{"compound": "Mg5Rh2AgBi2", "space_group": "#127", "method": "r2SCAN", "plasma frequency [eV]": 4.38, "rms Fermi velocity [×10⁵ m/s]": 6.38, "resistivity times mean free path [×10⁻¹⁶ Ω m²]": 18.1, "lowest plasma frequency [eV]": 3.86, "highest plasma frequency [eV]": 5.28, "resistivity times mean free path along best axis [×10⁻¹⁶ Ω m²]": 14.0}
{"compound": "Sr2CeBiO6", "space_group": "#14", "method": "r2SCAN", "magnetic moment [μB/atom]": 0.00}
{"compound": "YPd7Ge2", "space_group": "#139", "method": "r2SCAN", "field gradient Vzz (Y) [×10²¹ V/m²]": -1.61, "field gradient's asymmetry (Y)": 0.00, "field gradient Vzz (Ge) [×10²¹ V/m²]": -1.15, "field gradient's asymmetry (Ge)": 0.00, "quadrupole coupling size (Ge) [MHz]": 5.45, "highest NQR line (Ge) [MHz]": 0.908}
{"compound": "AgInF4", "space_group": "P21/c", "method": "r2SCAN", "electron mass (at 7° from [10−1]) [m_e]": 0.50, "electron mass (across that direction) [m_e]": 0.46}
{"compound": "Ce2At3Br3", "space_group": "#174", "method": "r2SCAN+rVV10", "calculated band gap [eV]": 1.02}
{"compound": "Mo4Co3", "space_group": "#191", "method": "r2SCAN", "Curie Weiss temperature [K]": 971}
{"compound": "C14H13BrClN3O3", "space_group": "#2", "method": "r2SCAN+rVV10", "electron density of states mass [m_e]": 7.9, "effective density of conduction states at 300 K [per cm³]": 5.6e+20, "distance to the next conduction band [eV]": 0.21, "hole mass [m_e]": 8.2, "hole density of states mass [m_e]": 6.2, "effective density of valence states at 300 K [per cm³]": 3.8e+20}
{"compound": "FeRu4Al5", "space_group": "#123", "method": "r2SCAN", "mean Bader charge (Fe) [e]": -0.94, "mean Bader charge (Ru) [e]": -2.22, "mean Bader charge (Al) [e]": 1.97}
{"compound": "Cs2AgLuCl6", "space_group": "#225", "method": "r2SCAN+rVV10", "electrons per atom (filled shells, Cs 5p)": 6.0, "band centre from the valence band top (filled shells, Cs 5p) [eV]": -6.87, "electrons per atom (filled shells, Ag 4d)": 9.9, "band centre from the valence band top (filled shells, Ag 4d) [eV]": -1.49, "electrons per atom (filled shells, Lu 5d)": 1.8, "electrons per atom (filled shells, Lu 4f)": 14}
{"compound": "Tb5Dy3N8", "space_group": "#166", "method": "r2SCAN", "volume [Å³/atom]": 14.8}
{"compound": "RuAuSb6", "space_group": "#12", "method": "r2SCAN+rVV10", "resistivity times mean free path along worst axis [×10⁻¹⁶ Ω m²]": 48.4}
{"compound": "CH6ClN2NaO2", "space_group": "#31", "method": "r2SCAN+rVV10", "distance to the next valence band [eV]": 0.00}